Calculated properties

Compound & Space group & Case & Functional & Remark & Result \\
\hline
CsCl-type LiAg(110) & Pm-3m & 13.2 Å film & PBE & doubtful & electronic DOS in a window of about ±0.2 eV centered on the Fermi energy 0.312 states/eV per atom \\
β-FeB(001) & - & 7.9 Å film & PBE & - & electronic DOS in a window of about ±0.2 eV centered on the Fermi energy 0.595 states/eV per atom; spin polarisation near the Fermi level -31.38 %; largest local spin magnetic moment μ_spin 2.221 μ_B \\
3R-NbS2 & R3m & sheet, 3 layers & rev-vdW-DF2 & - & electronic DOS in a window of about ±0.2 eV centered on the Fermi energy 0.884 states/eV per atom \\
umangite (Cu3Se2) & - & (100) surface plane, 6.2 Å film & PBEsol & - & electronic DOS in a window of about ±0.2 eV centered on the Fermi energy 0.713 states/eV per atom \\
PtPdGeSi & Pmn2_1 & - & PBE & - & electronic DOS in a window of about ±0.2 eV centered on the Fermi energy 0.245 states/eV per atom \\
WMoSi4 & Cmmm & (010) surface, 15.7 Å film & PBEsol & - & electronic DOS in a window of about ±0.2 eV centered on the Fermi energy 0.321 states/eV per atom \\
CoCu & C2/m & - & LDA & - & electronic DOS in a window of about ±0.2 eV centered on the Fermi energy 0.870 states/eV per atom; average band velocity magnitude at E_F 2.921 10⁵ m/s; spin polarisation near the Fermi level -59.79 %; largest local spin magnetic moment μ_spin 1.471 μ_B \\
ZrTiSi2(100) & Pmn2_1 & 7.5 Å film & RPBE & - & electronic DOS in a window of about ±0.2 eV centered on the Fermi energy 0.585 states/eV per atom \\